Simulation summary

cubic O3PbTi (space group Pm-3m, #221), started as Pmmm / DFT (PBE) / structural energy difference relative to the I4/m form: 39.20 meV/atom